Computed values

M-phase (P21/c) ZrO2 (110) film with 6 layers of metal ions and vacuum on both sides, adsorbate-free by r²SCAN+rVV10 (remark: this method missed its lab check) => deviation of the cation interplanar spacing d_1,2 from its bulk value (planes indexed from the surface, averaged over the two film surfaces) -17.6 %, deviation of the cation interplanar spacing d_2,3 from its bulk value (planes indexed from the surface, averaged over the two film surfaces) 8.7 %, deviation of the cation interplanar spacing d_3,4 from its bulk value (planes indexed from the surface, averaged over the two film surfaces) -8.9 %
gas-phase dissociative ionization e⁻ + ScCl2(OMe) → ScCl2⁺ + OCH3 + 2 e⁻ by ωB97M-V//ωB97X-D3(BJ) (remark: not checked against measurements) => 0 K thermochemical limit for the reaction 12.14 eV
gas-phase reaction ZrCl(NH2)3 → ZrCl(NH2)2 + NH2 by a collision-limit estimate on ωB97M-V//PBE0-D3(BJ) (remark: not checked against measurements) => log10 k_∞ (s⁻¹), upper bound, 200 °C -27.7, log10 k_∞ (s⁻¹), upper bound, 300 °C -19.8, log10 k_∞ (s⁻¹), upper bound, 400 °C -14.2
CH3C(O)2CHC(C)O* + O* → CH3C(O)2CC(C)O* + OH* on Mo(110) by harmonic transition-state theory on r²SCAN+rVV10//rev-vdW-DF2 (remark: the same calculation in rev-vdW-DF2 missed its lab check on barriers) => log10(k_f/s⁻¹) at 200 °C, per site at unit coverages -7.6, log10(k_f/s⁻¹) at 300 °C, per site at unit coverages -3.9, log10(k_f/s⁻¹) at 400 °C, per site at unit coverages -1.4, log10 k_b (s⁻¹ per site, unit coverages) at 300 °C 7.7
amorphous In-Ga-Zn-O (In:Ga:Zn = 1:1:2), Ga atom (bonded to 4 O; 3.74 Å from the defect) (the higher in coupling of 2 such) at an O vacancy holding one H (charge +1; as H on metal; the missing O was bonded to 1 In and 2 Zn; nearest metals Zn at 1.8 Å, Zn at 1.9 Å, In at 2.8 Å, Zn at 2.8 Å and Zn at 3.3 Å) by LAK on r²SCAN geometries (remark: such values missed their lab check; a learned potential made the glass) => ⁷¹Ga C_Q 14.4 MHz
(10-10) face of beta-Si3N4, initially unpassivated, after 6.0 N per square nanometer are each substituted with 3 F, reaction N(surface) + 3/2 F2(g) → 3 F(surface) + 1/2 N2(g), surface area of 1.32 nm² per cell by HSE06//r²SCAN+rVV10 (remark: not checked against measurements; a rebuilt layer, which a real surface needn't reach) => average ΔE of reaction over the coverage range from zero to the present coverage -12.55 eV
Cl diffusion along the coincidence interface of Cu(111) with N-terminated TiN(111), matched at 4:3 surface cells, rotated by 30°, TiN strained by -2.4% and -2.4% by RPBE (remark: the same calculation in r2SCAN missed its lab check; an idealized interface) => energy penalty for substitutional occupancy by Cl relative to its most stable state there 0.29 eV, substitutional chlorine–copper vacancy pair energy relative to the most stable chlorine state there 0.00 eV
dissociative electron ionisation of an isolated RuBr(CO)3 molecule into RuBr(CO)2⁺, neutral CO and 2 outgoing electrons by CCSD(T)//ωB97X-D3(BJ) (remark: not checked against measurements) => 0 K thermochemical limit for the reaction 9.86 eV
gas-phase reaction MoCp(allyl)(CO)2 → Mo(allyl)(CO)2 + Cp by CCSD(T)//PBE0-D3(BJ) (remark: not checked against measurements; a ground state's spin is unsure) => bond dissociation energy at 298 K (as an enthalpy) 498.9 kJ mol⁻¹
gas-phase ligand-exchange reaction TaF5 + BCl3 → TaClF4 + BCl2F by PW6B95-D3(BJ)//ωB97X-D3(BJ) (remark: not checked against measurements) => reaction enthalpy ΔH_r (298 K) -33.1 kJ mol⁻¹
CH3I adsorbed on Si-terminated CoSi2(111) by rev-vdW-DF2 (remark: this method missed its lab check) => adsorption energy E_ads (negative = bound) -0.45 eV, formation energy w.r.t. CH4(g) + HI(g) + H2(g) 0.21 eV
substitutional B at the Si site 3.3 Å below the Ni/Si-terminated NiSi(010) surface, lattice constants ordered b < a < c by BEEF-vdW on rescaled rev-vdW-DF2 geometries (remark: the same calculation in rev-vdW-DF2 missed its lab check on pure metals) => B-on-Si defect formation energy E_f (chemical potentials: gas-phase BH3 − 3/2 H2 for B, elemental solid for Si) 0.36 eV, E_segr from a like site at 5.0 Å depth to this site (negative if exothermic) 0.04 eV
dissociative electron ionisation of an isolated Sc(SiH3)Cl2 molecule into ScCl2⁺, neutral SiH3 and 2 outgoing electrons by B2GP-PLYP-D3(BJ)//ωB97X-D3(BJ) (remark: not checked against measurements) => 0 K thermochemical limit for the reaction 9.54 eV
InGaZnO4 with an amorphous structure, O atom (bonded to 2 Ga and 1 Zn; 3.00 Å from the defect) at an O vacancy (charge 0; the missing O was bonded to 1 In, 1 Ga and 2 Zn; nearest metals Ga at 1.5 Å, Zn at 1.7 Å, In at 2.3 Å, Zn at 2.6 Å and Zn at 3.3 Å) by r²SCAN (remark: not checked against measurements; a learned potential made the glass; with the core hole its sign may differ) => O 1s BE shift (initial state only) vs. mean O BE of the defect-free film -0.11 eV, O 1s binding energy shift without final-state effects, relative to the same atom in the absence of the defect -0.23 eV
chlorine-passivated silicon (001) 2×1 surface at −3.0% strain parallel to the surface, reaction GeH4(g) + Cl* → H* + GeH3Cl(g) (exchange with a surface group; the two bonds swap partners) at a surface Si atom, A = 2.22 nm² per surface cell by ωB97M-V//r²SCAN+rVV10 with a CCSD(T) cluster correction (remark: not checked against measurements) => activation barrier relative to the adsorbed state 1.92 eV, transition-state energy relative to the separated reactants 1.76 eV, barrier for the back reaction of the adsorbed products 1.43 eV
ScAl7N8 in Cm, no. 8, As_Sc defect, alloy with an ordered atomic arrangement by G0W0 from r²SCAN + r²SCAN relaxation energies (remark: the host's gap may be too narrow; not converged with the cell's size; not checked against measurements) => (2+/0) CTL above the VBM 3.76 eV
fluorinated α-Al2O3(0001), with 15.3 F per nm², reaction Al(NMe2)3* → Al vacancy + Al(NMe2)3(g) at a top Al atom (originally bonded to 3 O and 3 F), 1.37 nm² cell by r²SCAN+rVV10 (remark: not checked against measurements; the last uptake includes an O atom's return to its site) => etch product desorption energy 1.12 eV
the gas-phase reaction GeCl3(hfac) → GeCl3 + hfac, hfac: hexafluoroacetylacetonato by r²SCAN-D4//PBE0-D3(BJ) (remark: not checked against measurements) => bond dissociation energy at 298 K (as an enthalpy) 265.5 kJ mol⁻¹
SiI3N(CH3)2_ads → SiI2N(CH3)2_ads + I_ads on silicon-terminated tetragonal WSi2(112) by rev-vdW-DF2 (remark: not checked against measurements) => energy change of the surface reaction, each species adsorbed on its own -1.75 eV
monoclinic gallium(III) oxide, vacancy-mediated aluminum diffusion on the gallium sublattice, path: the lowest for long-range travel along one line, charge -3 by r²SCAN (remark: depends on the cell's size; not checked against measurements) => diffusion energy barrier 2.27 eV
non-crystalline In-Ga oxide of metal composition In:Ga = 1:1, O atom (bonded to 4 In at 2.12 to 2.35 Å), defect-free, melt-quenched sample 1 by LAK on r²SCAN geometries (remark: such values missed their lab check; a learned potential made the glass; the sign means little, as η is near 1) => ¹⁷O C_Q -2.19 MHz
reaction HI* → H* + I* on Si-terminated HfSi(210) (axes b < c < a) by rev-vdW-DF2 (remark: the saddle is mainly another motion than the bond's breaking) => I-H separation at the saddle point for the dissociating bond 1.68 Å, ν‡ (magnitude of the imaginary frequency, fixed slab) 407 cm^-1, transition-state net Bader charge of the adsorbate -0.04 e, ZPE(TS) − ZPE(reactant state) -0.04 eV
TaP (tantalum phosphide) in I41md, no. 109, freestanding 1.24-nm-diameter nanowire oriented along the [110] direction, 36 atoms per unit cell, composition Ta18P18 by PBEsol on rescaled r²SCAN geometries (remark: not checked against measurements; partly reconstructed from the ideal cut) => excess energy with respect to bulk at 0 K 0.682 eV atom⁻¹, excess energy normalized by the nominal surface area at 0 K 2.18 J/m2
gas-phase dissociation TiCl3(NHMe)⁺ → TiCl3⁺ + NHMe by ωB97M-V//ωB97X-D3(BJ) (remark: not checked against measurements; the ion is at best metastable) => dissociation energy (T = 0 K) 3.05 eV